Q: What does r²SCAN on HSE06 geometries give for Al on Si's site next to F on O's site in α-quartz SiO2 (space group P3221) (charge -1, spin 1/2, about C1 symmetry, nucleus: O with 1 Si at 1.58 Å and 1 Al at 1.73 Å, 3.31 Å from the atom with the most spin) (remark: this charge is never the stable one)?
A: The ¹⁷O NQCC is -3.84 MHz and the Voronoi spin population of the atom is 0.041 electrons.

Task: estimate the r2SCAN result for an O atom (bonded to 3 In and 1 Ga; 3.23 Å from the defect) at an O vacancy (charge 0; the missing O was bonded to 3 In; nearest metals In at 1.8 Å, In at 1.8 Å, In at 3.0 Å, In at 3.2 Å and In at 3.5 Å) in non-crystalline In–Ga–Zn oxide with [In]:[Ga]:[Zn] = 10:1:1 (remark: such values missed their lab check; a learned potential made the glass).
Answer: C_Q (e²qQ/h) of ¹⁷O -2.30 MHz and quadrupolar asymmetry 0.61